r2SCAN+rVV10 predicts that Y3ZnTe2 (Immm, #71) has a distance between the nearest yttrium and zinc atoms of 2.90 Å and a distance between the nearest yttrium and tellurium atoms of 3.05 Å.
r²SCAN gives Sr2Ir2In (Immm, #71) an imaginary part of the dielectric constant due to interband transitions at 3 eV of 10 and an imaginary part of the dielectric constant due to interband transitions at 5 eV of 4.9.
r²SCAN gives WNi2Pd6 (C2/m, #12) a V/N of 14.0 Å3/atom.
r²SCAN gives ZnAlON (Pmc2_1, #26) an Al NQCC (absolute value) of 11.7 MHz, a maximum aluminum nuclear quadrupole resonance (NQR) frequency of 3.51 MHz, an EFG tensor eigenvalue Vzz for O of 1.81 ×10²¹ V/m², an asymmetry parameter of the electric field gradient at O of 0.51, an O NQCC (absolute value) of 1.12 MHz and a maximum oxygen nuclear quadrupole resonance (NQR) frequency of 0.320 MHz.
r2SCAN shifted to the HSE06 gap predicts that Rb3Sr2SbO6 (C2/m, #12) has a refractive index extrapolated to infinite wavelength of 1.78, a high-frequency dielectric constant ε∞ of 3.16, a real part of the complex refractive index at 589 nm of 1.81, a zero-frequency electronic birefringence Δn(0) of 0.021, an optical birefringence at 589 nm of 0.022 and an Abbe no. of 36.
r2SCAN+rVV10 gives Rb4SrBr6 (R-3c, #167) an average QTAIM charge of Rb of 0.85 e, an average QTAIM charge of Sr of 1.55 e and an average QTAIM charge of Br of -0.82 e.
r²SCAN predicts that ordered Cs0.5Li0.5PuF4 (P2/m, #10) has a theoretical E_gap of 0.96 eV.
r²SCAN gives Rb2ScNp3O12 (R-3m, #166) a heat of formation of -2.91 eV atom⁻¹.
r²SCAN gives HgMnGa4S8 (P-4, #81) a highest spin moment in any atom-centred sphere of 4.24 Bohr magnetons.
r²SCAN gives CaMgPt2Al2 (P-3m1, #164) an electronic density of states N(EF) with SO coupling of 0.40 per eV per atom and a SOC-corrected cohesive energy of 4.47 eV atom⁻¹.
r²SCAN gives Pd8InGa2 (C2/m, #12) a plasma energy ħω_p of 5.08 eV, an rms band velocity at the Fermi level of 6.64 ×10⁵ m/s, a ρ0λ product of 13.4 ×10⁻¹⁶ Ω m², an ωp,min of 4.75 eV, a maximum plasma frequency of 5.53 eV and a ρ0λ along the best axis of 11.2 ×10⁻¹⁶ Ω m².
r²SCAN predicts that LaCuSbO (P4/nmm, #129) has a Cu NQCC (absolute value) of 4.63 MHz, a maximum copper nuclear quadrupole resonance (NQR) frequency of 2.32 MHz, an EFG tensor eigenvalue Vzz for Sb of -20.6 ×10²¹ V/m², an asymmetry parameter of the electric field gradient at Sb of 0.00, a Sb NQCC (absolute value) of 270 MHz and a maximum antimony nuclear quadrupole resonance (NQR) frequency of 81.0 MHz.